{"formula": "rhombohedral BiGd6O12", "sg": "R-3, no. 148", "case": "600 K", "xc": "r2SCAN", "median mean free path of heat carriers [nm]": 20, "median phonon group velocity (heat-carrying modes) [km/s]": 2.7, "τ_median of heat-conducting phonons [ps]": 6.8}
{"formula": "monoclinic Sc4N2Se3", "sg": "C2/m, no. 12", "case": "600 K", "xc": "r2SCAN", "median mean free path of heat carriers [nm]": 6.1, "median phonon group velocity (heat-carrying modes) [km/s]": 2.7, "τ_median of heat-conducting phonons [ps]": 2.6}
{"formula": "monoclinic Y3NdS6", "sg": "P21/m, no. 11", "case": "600 K", "xc": "r2SCAN", "median mean free path of heat carriers [nm]": 16, "median phonon group velocity (heat-carrying modes) [km/s]": 2.6, "τ_median of heat-conducting phonons [ps]": 6.2}
{"formula": "ZnGeO3", "sg": "Pnma", "case": "at 300 K", "xc": "r2SCAN", "median mean free path of heat carriers [nm]": 28, "median phonon group velocity (heat-carrying modes) [km/s]": 3.5, "τ_median of heat-conducting phonons [ps]": 7.8}
{"formula": "tetragonal silver aluminum selenide", "sg": "P-4m2, no. 115", "case": "300 K", "xc": "r2SCAN+rVV10", "median mean free path of heat carriers [nm]": 6.2, "median phonon group velocity (heat-carrying modes) [km/s]": 2.2, "τ_median of heat-conducting phonons [ps]": 2.6}
{"formula": "orthorhombic copper gallium sulfide", "sg": "Pmn21, no. 31", "case": "300 K", "xc": "r2SCAN", "median mean free path of heat carriers [nm]": 120, "median phonon group velocity (heat-carrying modes) [km/s]": 2.6, "τ_median of heat-conducting phonons [ps]": 40}
{"formula": "orthorhombic TaCu3Te2Se2", "sg": "Cmm2, no. 35", "case": "300 K", "xc": "r2SCAN+rVV10", "median mean free path of heat carriers [nm]": 87, "median phonon group velocity (heat-carrying modes) [km/s]": 1.8, "τ_median of heat-conducting phonons [ps]": 49}
{"formula": "monoclinic CoMnP2O8", "sg": "P21/m, no. 11", "case": "600 K", "xc": "r2SCAN+U", "median mean free path of heat carriers [nm]": 14, "median phonon group velocity (heat-carrying modes) [km/s]": 3.4, "τ_median of heat-conducting phonons [ps]": 3.8}
{"formula": "tetragonal Au2BaO4", "sg": "I41/a, no. 88", "case": "300 K", "xc": "r2SCAN", "median mean free path of heat carriers [nm]": 85, "median phonon group velocity (heat-carrying modes) [km/s]": 2.1, "τ_median of heat-conducting phonons [ps]": 34}
{"formula": "orthorhombic V4Y3LaO16", "sg": "C222, no. 21", "case": "300 K", "xc": "r2SCAN", "median mean free path of heat carriers [nm]": 29, "median phonon group velocity (heat-carrying modes) [km/s]": 3.5, "τ_median of heat-conducting phonons [ps]": 7.3}
{"formula": "monoclinic VTiO4", "sg": "Cm, no. 8", "case": "600 K", "xc": "r2SCAN+U", "median mean free path of heat carriers [nm]": 12, "median phonon group velocity (heat-carrying modes) [km/s]": 3.8, "τ_median of heat-conducting phonons [ps]": 2.5}
{"formula": "orthorhombic MgCaBaAs2", "sg": "Cmc21, no. 36", "case": "600 K", "xc": "r2SCAN+rVV10", "median mean free path of heat carriers [nm]": 13, "median phonon group velocity (heat-carrying modes) [km/s]": 2.2, "τ_median of heat-conducting phonons [ps]": 5.5}
{"formula": "monoclinic NbRhO4", "sg": "P2/c, no. 13", "case": "600 K", "xc": "r2SCAN", "median mean free path of heat carriers [nm]": 22, "median phonon group velocity (heat-carrying modes) [km/s]": 3.5, "τ_median of heat-conducting phonons [ps]": 5.2}
{"formula": "orthorhombic Sn4AuK3", "sg": "Pmmn, no. 59", "case": "300 K", "xc": "r2SCAN", "median mean free path of heat carriers [nm]": 15, "median phonon group velocity (heat-carrying modes) [km/s]": 1.5, "τ_median of heat-conducting phonons [ps]": 9.7}
{"formula": "tetragonal GaCoMgO4", "sg": "P4122, no. 91", "case": "600 K", "xc": "r2SCAN+U", "median mean free path of heat carriers [nm]": 75, "median phonon group velocity (heat-carrying modes) [km/s]": 4.3, "τ_median of heat-conducting phonons [ps]": 17}
{"formula": "K4Be3O5", "sg": "C2/c", "case": "at 300 K", "xc": "r2SCAN", "median mean free path of heat carriers [nm]": 3.1, "median phonon group velocity (heat-carrying modes) [km/s]": 4.4, "τ_median of heat-conducting phonons [ps]": 0.51}